{"formula": "amorphous InGaZnO4 of low density (5.53 g/cm³)", "case": "In atom (bonded to 5 O; 2.61 Å from the defect) at interstitial H (charge +1; as a hydroxyl; nearest metals Zn at 2.5 Å, In at 2.6 Å, Zn at 2.6 Å, Ga at 2.7 Å and Zn at 2.9 Å)", "xc": "DFT (r2SCAN)", "remark": "such values missed their lab check, which had only other elements; a learned potential made the glass; the structure isn't a minimum in HSE06; includes a lasting rearrangement of the glass", "indium-115 quadrupolar coupling C_Q [MHz]": 171, "EFG asymmetry parameter η": 0.63}